First-principles data

When the recoil ejection of H from the surface of AlN(10-10), with one F on each top Al and one H on each top N (kick along the outward normal to the H atom, which has 1 H-N bond to the surface and lies 0.64 Å below the highest atom, 0.93 nm² cell at 0 K) is calculated with r²SCAN, the length of its H-N bond to the surface (before the kick) is 1.03 Å, the Bader charge of the kicked H (before the kick) is 0.49 e and the mean Bader charge of the N bonded to it (before the kick) is -2.07 e.